monoclinic HfO2 (space group P2_1/c, monoclinic), defect pair of hafnium-site silicon and hafnium-site silicon (Si_Hf–Si_Hf), charge -1, spin 1/2, about C1 symmetry, nucleus: Si with 3 O at 1.67 to 1.70 Å, part of the defect and with the most spin
functional: r2SCAN on HSE06 geometries
remark: this charge is never the stable one
integrated spin magnetization in the atom's Voronoi volume: 0.610 electrons